First-principles data

crystal & symmetry & case & expt. & method & remark & result \\
\hline
hexagonal scandium rhodium boride (ScRh$_{3}$B$_{2}$) & No. 191 & - & - & SOGGA & - & cell volume per atom 12.3 Å3/atom \\
A15 Mo & - & - & Mo (bcc, Im-3m): resistivity 5.4 μΩ cm (293 K) & PBEsol & - & ρ(300 K) 20.3 μΩ·cm \\
trigonal TiSi$_{3}$C$_{4}$ & No. 156 & +2.4% uniaxial strain along [0001] & - & r2SCAN & - & total energy per atom referenced to zero strain 8.593 meV/atom; uniaxial stress σ (positive in tension) 10.44 GPa \\
Cr3Ge & Pm-3n & - & - & SG4 & without LO-TO splitting & ω$_{max}$(Γ) 331 1/cm \\
tetragonal Rh-Pd-Sn compound Rh$_{2}$PdSn & No. 139 & - & - & PBEsol & - & lowest zone-center optical phonon frequency (negative if imaginary) 134.0 1/cm; 300 K lattice-scattering resistivity in the basal plane 30.59 μΩ·cm; phonon resistivity ρ$_{ph}$ parallel to c at T = 300 K 21.47 μΩ·cm; electron-phonon coupling constant λ 0.494; electronic MFP λ$_{e}$ (T = 300 K) 3.938 nm \\
hexagonal nickel indium antimonide (Ni$_{3}$In$_{2}$Sb) & No. 191 & - & - & MACE-MPA-0 (machine-learned potential) & - & c$_{44}$ 38.16 GPa; isotropic Poisson ratio (VRH) 0.312; longitudinal sound velocity v$_{l}$ (polycrystalline) 4.391 km s⁻¹; transverse sound velocity v$_{t}$ of the polycrystalline aggregate 2.294 km s⁻¹; Debye temperature from elastic constants 294.1 K \\
SnSe2 & R-3m & at 4.5 GPa & - & rVV10 & without LO-TO splitting & ω$_{max}$(Γ) 230 1/cm \\
zinc-blende BeSe & No. 216 & -1.5% biaxial strain in the (001) plane & unstrained BeSe (F-43m): band gap 4.2 eV & DD-r2SCANH & - & calculated E$_{gap}$ 3.84 eV \\
monoclinic niobium molybdenum silicide (NbMoSi$_{4}$) & No. 12 & - & - & r2SCAN & without LO-TO splitting & ω$_{max}$(Γ) 394 1/cm \\
tetragonal beryllium cadmium zinc telluride (BeCd$_{2}$ZnTe$_{4}$) & No. 82 & - & - & MS-B86bl & - & cell volume per atom 30.2 Å3/atom \\
AgAl2S3I & Cm & - & - & PET-MAD-S 1.6 (machine-learned potential) & - & compression modulus 40 GPa \\
ScSi2NbO8 & I-4 & - & - & PET-OMat-S+D3(BJ) (machine-learned potential) & - & c$_{44}$ 82.52 GPa; isotropic Poisson ratio (VRH) 0.304; longitudinal sound velocity v$_{l}$ (polycrystalline) 8.821 km s⁻¹; transverse sound velocity v$_{t}$ of the polycrystalline aggregate 4.684 km s⁻¹; Debye temperature from elastic constants 734.7 K \\
Al3GaN4 & P63mc & - & - & PET-OMat-S (machine-learned potential) & - & Tr(κ$_{L}$)/3 at 300 K 98.67 W/m-K; phonon thermal conductivity perpendicular to the c-axis at 300 K 95.85 W/m-K; c-axis lattice thermal conductivity at 300 K 104.3 W/m-K; average lattice thermal conductivity of the isotopically pure crystal at 300 K 102.8 W/m-K \\
IrN2 & P21/c & +1.5% uniaxial strain along [100], other dimensions held & - & PET-OMat-S (machine-learned potential) & without LO-TO splitting & ω$_{max}$(Γ) 823 1/cm \\
Na2HgSiS4 & I-42m & -3% uniaxial strain along [110] & - & PET-OMAD-S (machine-learned potential) & without LO-TO splitting & ω$_{max}$(Γ) 536 1/cm \\
Sr2ThLi2Se5 & C2/m & - & - & PBEsol & - & ε(0) 15.9 \\
NiAs-type IrSn & - & +1.5% biaxial strain in the (11-20) plane & - & optB88-vdW & - & mean density of states in a window of roughly ±0.2 eV centred on E$_{F}$ 0.392 states/eV per atom; Fermi velocity averaged over the Fermi surface 7.687 10⁵ m/s; total energy per atom referenced to zero strain 4.930 meV/atom; average in-plane stress (σ$_{xx}$ + σ$_{yy}$)/2 (tensile > 0) 2.629 GPa \\
rhombohedral ordered In$_{0.6}$Al$_{0.4}$P$_{0.8}$Sb$_{0.2}$ & No. 160 & - & - & r2SCAN & - & m$_{h}$* (harmonic average over directions) 0.267 m_e \\
SrPbN2 & I-42d & - & - & LDA & - & calculated E$_{g}$ (direct) 0.376 eV \\
tetragonal ordered Ba$_{0.25}$Ca$_{0.75}$S & No. 123 & at 2 GPa & - & PBEsol & - & calculated E$_{g}$ (direct) 1.851 eV \\
tetragonal Ca$_{4}$BiTe$_{2}$Br & No. 139 & - & - & r2SCAN+D4 & without LO-TO splitting & ω$_{max}$(Γ) 183 1/cm \\
KLiSe & P4/nmm & at 1.5 GPa & - & PBE0@PBE & - & calculated E$_{g}$ (direct) 4.584 eV \\
orthorhombic lithium platinum oxide (Li$_{2}$PtO$_{2}$) & No. 71 & - & - & HSE06 & - & calculated E$_{gap}$ 3.52 eV \\
cubic Zn-Al compound Zn$_{3}$Al & No. 221 & - & - & LDA & without LO-TO splitting & ω$_{max}$(Γ) 247 1/cm \\